Computed values

MnTe, sheet | r2SCAN+rVV10 (remark: doubtful) | work function Φ: 4.57 eV